DFT results

* Zr₆FeAl₂ (P6̄2m, no. 189): PBEsol formation energy -0.33 eV/atom
* Ba₄TiRuO₈ (Cmmm, no. 65): MACE-MPA-0 (machine-learned potential) formation energy -2.63 eV/atom
* Ta₃Nb₂Ru₃ (Cmmm, no. 65): PBEsol formation energy -0.25 eV/atom
* Nb₆MgPd₃ (Amm2, no. 38): PET-OMat-S (machine-learned potential) formation energy -0.19 eV/atom
* AgInSn (C2/m, no. 12): HSE06 (remark: doubtful: it includes the strain energy of another functional's geometry) formation energy 0.10 eV/atom
* W₂MoCrN₄ (P6̄, no. 174): PET-OMat-S (machine-learned potential) formation energy -0.37 eV/atom
* VMo₂C₂ (R3̄m, no. 166): HSE06 formation energy -0.27 eV/atom
* Rh₃IrAl₄ (P4/mmm, no. 123): HSE06 formation energy -1.31 eV/atom
* TiPt₉Cu₂ (I4/mmm, no. 139), I4/mmm chemical order, 56% hetero-pairs: PBEsol formation energy -0.38 eV/atom
* AgPbSeBr (P4/nmm, no. 129): rVV10 formation energy -0.14 eV/atom
* HgAl₄As₄S (R3m, no. 160): PET-OMAD-S (machine-learned potential) formation energy -0.42 eV/atom
* C₃H₉IGe (P2₁/m, no. 11): rVV10 formation energy -0.25 eV/atom
* In₂Ga₃As₅ (Cm, no. 8): r2SCAN formation energy -0.41 eV/atom
* Ba3Te2O9 (R-3m): HSE06 formation energy -1.98 eV/atom
* Rh₃CoCu₆Al₂ (Cm, no. 8): r2SCAN formation energy -0.26 eV/atom
* TaCoAgAl (F-43m): r2SCAN formation energy 0.07 eV/atom